Calculated properties

As measured, B2O3 (α, hexagonal, P3121) has a band gap of 9.0 eV.
Task: estimate the r²SCAN+rVV10 result for B2O3 (C2).
Answer: calculated VBM–CBM gap 7.24 eV

As measured, RhSbAs (P21/c) has a band gap of 0.4 eV (ceramic, 300 to 500 K, thermal gap, approximate, resistivity vs temperature).
Task: estimate the HSE06 result for RhSbAs (P2_1/c).
Answer: calculated VBM–CBM gap 0.60 eV